Calculated properties

33R-carborundum (R3m), uniaxial ε_[1-100] = -3%, ε_⊥ = 0 by DFT-LDA -> direction-averaged hole mass m_h (harmonic mean) 0.678 m_e, strain energy per atom 15.22 meV per atom, axial stress under uniaxial loading (tensile positive) -16.11 GPa; vs measured: unstrained SiC (6H, P63mc): hole mass = 1 m_e (single overall value)
InGa2AlO6 (R3) by DFT (PBEsol) -> direction-averaged hole mass m_h (harmonic mean) 1.645 m_e
MgCdZn2O4 (P3m1), +1.5% biaxial strain in the (0001) plane, other dimensions held by DFT (PBEsol) -> direction-averaged hole mass m_h (harmonic mean) 0.473 m_e, strain energy per atom 4.450 meV per atom, average in-plane stress (σ_xx + σ_yy)/2 (tensile > 0) 3.762 GPa
K3Cl2I (P-6m2), at 6 GPa by DFT-LDA -> direction-averaged hole mass m_h (harmonic mean) 0.730 m_e
Mg₇PbSe₆Te₂ (Amm2), +1.2% uniaxial deformation along [001] by DFT (PBEsol) -> direction-averaged hole mass m_h (harmonic mean) 2.048 m_e, strain energy per atom 0.250 meV per atom, axial stress under uniaxial loading (tensile positive) 0.235 GPa
GaAl₃P₂As₂ (P3m1) by optB88-vdW -> direction-averaged hole mass m_h (harmonic mean) 0.225 m_e
K₃BaSe₂Cl (P4/mmm) by rev-vdW-DF2 (remark: doubtful) -> direction-averaged hole mass m_h (harmonic mean) 0.479 m_e
Mg3HgSeTe3 (R3m) by DFT (PBEsol) -> direction-averaged hole mass m_h (harmonic mean) 0.205 m_e
h-BN (P63/mmc) by GLLB-SC (remark: doubtful) -> direction-averaged hole mass m_h (harmonic mean) 1.136 m_e
InGa3Se3S (P3m1), at 3 GPa by PBE+D3(BJ) -> direction-averaged hole mass m_h (harmonic mean) 0.220 m_e
TaVO₅ (Cm), +4.5% uniaxial deformation along [100] by DFT (PBEsol) -> direction-averaged hole mass m_h (harmonic mean) 2.360 m_e, strain energy per atom 15.63 meV per atom, axial stress under uniaxial loading (tensile positive) 8.817 GPa
arsenous iodide (R-3), +2% uniaxial deformation along [1-100] by DFT-LDA (remark: doubtful) -> direction-averaged hole mass m_h (harmonic mean) 1.883 m_e
Ge₂SSe (Pmn2₁) by DFT-LDA -> direction-averaged hole mass m_h (harmonic mean) 0.308 m_e
Al₂PAs (R3m) by BLYP -> direction-averaged hole mass m_h (harmonic mean) 0.270 m_e
Ga5AlAs6 (Pm) by DFT (PBEsol) -> direction-averaged hole mass m_h (harmonic mean) 0.092 m_e
BaSrZr₂O₆ (Pmm2), (001) plane strained biaxially by +1.5% by LAK (remark: doubtful) -> direction-averaged hole mass m_h (harmonic mean) 1.336 m_e
Cd₂Zn₃S₃Se₂ (R3m) by WC -> direction-averaged hole mass m_h (harmonic mean) 0.347 m_e, VRH shear modulus G 20.07 GPa, modulus of elasticity (Hill average) 54.18 GPa, elastic stiffness c11 88.25 GPa, elastic stiffness c12 45.59 GPa
LaLuAl₂O₆ (P2₁/c) by DFT (r2SCAN) -> direction-averaged hole mass m_h (harmonic mean) 1.460 m_e
HfZr₃O₈ (Cmmm) by DFT (PBEsol) (remark: doubtful) -> direction-averaged hole mass m_h (harmonic mean) 0.765 m_e
Mg2SnGeO4 (Cm) by rev-vdW-DF2 (remark: doubtful) -> direction-averaged hole mass m_h (harmonic mean) 1.274 m_e
In₂Sc₅AlN₈ (P3m1) by DFT (PBE) -> direction-averaged hole mass m_h (harmonic mean) 0.966 m_e
Sn2SSe3 (C2/m), +2% biaxial strain in the (100) plane, other dimensions held by PBE+D3(BJ) (remark: doubtful) -> direction-averaged hole mass m_h (harmonic mean) 0.553 m_e
thallium lead triiodide (Pm-3m) by DFT (PBEsol) -> direction-averaged hole mass m_h (harmonic mean) 0.134 m_e
MgCdZnTe₃ (P3m1) by DFT (PBEsol) -> direction-averaged hole mass m_h (harmonic mean) 0.209 m_e